First-principles data

| crystal | space group | method | static dielectric constant ε0 | expt. |
|---|---|---|---|---|
| K2NaZn3P3 | P-62m | r2SCAN | 12.2 | - |
| TiO(SO₄) | Cc | r2SCAN+rVV10 | 11.8 | - |
| Rb2TeSe4 | C2/m | r2SCAN+rVV10 | 14.3 | - |
| 3R-MoS₂ | R3m | HSE06+D3 | 12.2 | MoS2 (2H, P63/mmc): static permittivity = 6.28 (single crystal, along c, 298 K, derived from single-oscillator fit, infrared reflectance) |
| cesium lutetium fluoride (CsLuF₄) | Cmcm | r2SCAN | 6.3 | - |
| palladium platinum phosphide (PdPtP₄) | P2₁/c | r2SCAN+rVV10 | 24.7 | - |
| ordered W₀.₅Mo₀.₅O₃ | Pc | r2SCAN+rVV10 | 48.0 | - |
| MgP₂O₆ | C2 | r2SCAN | 4.6 | - |
| Tl₂CdGeTe₄ | I-42m | r2SCAN+rVV10 | 26.2 | - |
| RbB₂F₇ | P-1 | r2SCAN+rVV10 | 4.9 | - |
| lead cadmium fluoride (Pb₂CdF₆) | Immm | r2SCAN | 19.1 | - |
| sodium aluminum fluoride (NaAlF₄) | Pnma | r2SCAN | 7.0 | - |
| SrMgTaN3 | Cc | r2SCAN | 10.6 | - |
| Ba₃Pb₆As₄S₁₅ | R3m | r2SCAN+rVV10 | 26.5 | - |
| thallium barium tin telluride (Tl₂BaSnTe₄) | I-42m | r2SCAN+rVV10 | 21.5 | - |
| barium samarium tantalum oxide (Ba₂SmTaO₆) | R-3 | r2SCAN | 40.1 | Ba(Sm0.5Ta0.5)O3 (alloy): static permittivity = 34.3 (ceramic, at 7.7 GHz) |
| sodium hafnium fluoride (NaHfF₅) | C2/c | r2SCAN | 9.2 | - |
| LaP3O9 | C2221 | r2SCAN | 7.2 | - |
| TiGeO₄ | Cmmm | r2SCAN | 55.9 | - |
| thallium neodymium sulfide (TlNdS₂) | Fd-3m | r2SCAN | 22.2 | - |
| sodium lanthanum sulfide (NaLaS₂) | R-3m | r2SCAN | 13.8 | - |
| layered perovskite Ca₃Ti₂O₇ | - | r2SCAN | 72.2 | static permittivity = 46 (ceramic, microwave frequency) |
| AgPbOBr | P4/nmm | r2SCAN+rVV10 | 13.5 | - |
| Li₂Br₃O₂(ClO₂) | P1 | r2SCAN+rVV10 | 7.4 | - |
| sodium yttrium chloride (NaYCl₄) | P-1 | r2SCAN+rVV10 | 7.3 | - |
| titanium oxide (TiO₂) | Pnma | r2SCAN | 26.6 | TiO2 (rutile, P42/mnm): static permittivity = 96 (293 K, 1 kHz to 100 MHz) |
| KSnTaS5 | P1 | r2SCAN+rVV10 | 14.6 | - |
| lithium strontium tantalum oxide (LiSr₃TaO₆) | R-3c | r2SCAN | 20.6 | - |
| Ag₃AsBr₆ | R-3 | r2SCAN | 23.5 | - |
| Be(N3)Cl | P2/c | r2SCAN | 4.7 | - |
| LuSI | Pmmn | r2SCAN+D4 | 8.7 | - |
| Rb2HgTe2 | C2/m | r2SCAN+rVV10 | 7.0 | - |